formula, space group, functional, result
Ca2Zn2I, P63/mmc, r²SCAN+rVV10, "ωp (maximum over directions) 4.40 eV; ħω_p,max − ħω_p,min 3.68 eV"
indium lead telluride In10Pb3Te3, P4/mmm, r²SCAN+rVV10, "ωp (maximum over directions) 6.19 eV; ħω_p,max − ħω_p,min 4.05 eV"
strontium nickel germanide SrNi3Ge2, P63/mmc, r²SCAN+rVV10, "ωp (maximum over directions) 5.93 eV; ħω_p,max − ħω_p,min 4.75 eV"
iridium telluride IrTe2, P-3m1, r²SCAN+rVV10, ωp (maximum over directions) 5.47 eV; mean in-plane plasma energy ħω_p 5.47 eV
PdIn intermetallic, P6/mmm, r²SCAN+rVV10, "ωp (maximum over directions) 8.30 eV; ħω_p,max − ħω_p,min 4.81 eV"
Y2Mg2Ru, I4/mmm, r²SCAN+rVV10, "ωp (maximum over directions) 5.14 eV; ħω_p,max − ħω_p,min 0.97 eV"
Sr3Hg2, P4/mbm, r²SCAN+rVV10, "ωp (maximum over directions) 3.37 eV; ħω_p,max − ħω_p,min 0.73 eV"
La6Ge3I5, C2/m, r²SCAN+rVV10, "ωp (maximum over directions) 2.21 eV; plasma frequency anisotropy ωp,mid/ωp,min 2.6"
ordered Ta0.5Nb0.5Te3, Pm, r²SCAN+rVV10, ωp (maximum over directions) 4.96 eV; mean in-plane plasma energy ħω_p 3.84 eV
CoPtCu2Au7O2, P3m1, r²SCAN+rVV10, "ωp (maximum over directions) 7.15 eV; ħω_p,max − ħω_p,min 5.93 eV"
calcium indium nitride CaIn5N2, P-3m1, r²SCAN+rVV10, "ωp (maximum over directions) 4.96 eV; ħω_p,max − ħω_p,min 3.84 eV"
SrPr4Pt5 intermetallic, Cmcm, r²SCAN+rVV10, "ωp (maximum over directions) 5.04 eV; ħω_p,max − ħω_p,min 3.15 eV"
TaLuCN, P4/nmm, r²SCAN+rVV10, "ωp (maximum over directions) 5.66 eV; ħω_p,max − ħω_p,min 5.06 eV"